HSE run on K₂Ag₂HfS₄ (No. 21) finished: calculated minimum direct band gap = 3.30 eV, calculated band gap including spin-orbit coupling = 2.81 eV, calculated direct band gap with SOC = 3.28 eV
HSE run on Li6Zr2O7 (C2/c) finished: calculated minimum direct band gap = 5.75 eV, calculated band gap including spin-orbit coupling = 5.71 eV
r²SCAN+U run on Sc₆PuO₁₂ (No. 148) finished: calculated minimum direct band gap = 1.44 eV, calculated band gap including spin-orbit coupling = 1.43 eV
HSE run on LiAc₄AgO₈ (No. 65) finished: calculated minimum direct band gap = 2.10 eV, calculated band gap including spin-orbit coupling = 1.75 eV, calculated direct band gap with SOC = 2.00 eV
HSE run on LuAlO3 (Cmcm) finished: calculated minimum direct band gap = 5.26 eV, calculated band gap including spin-orbit coupling = 5.20 eV
HSE run on Ba₂PaN₃ (No. 12) finished: calculated minimum direct band gap = 1.44 eV, calculated band gap including spin-orbit coupling = 1.28 eV, calculated direct band gap with SOC = 1.29 eV
HSE run on TlCrSeO₆ (No. 149) finished: calculated minimum direct band gap = 1.18 eV
HSE run on CaFeO₂Br (No. 12) finished: calculated minimum direct band gap = 3.74 eV
r²SCAN+rVV10 run on Na₂InNpCl₈ (No. 2) finished: calculated minimum direct band gap = 1.17 eV, calculated band gap including spin-orbit coupling = 0.90 eV
HSE run on CeThO₄ (No. 123) finished: calculated minimum direct band gap = 3.37 eV, calculated band gap including spin-orbit coupling = 3.12 eV, calculated direct band gap with SOC = 3.25 eV
HSE run on SrCaCuS3 (Cmcm) finished: calculated minimum direct band gap = 0.82 eV
GW (G0W0@HSE06) run on Zr₂TiSe₆ (No. 12) finished: calculated minimum direct band gap = 1.00 eV, quasiparticle weight at the valence band maximum = 0.77, quasiparticle residue at the bottom of the conduction band = 0.74, calculated band gap including spin-orbit coupling = 0.77 eV, calculated direct band gap with SOC = 0.84 eV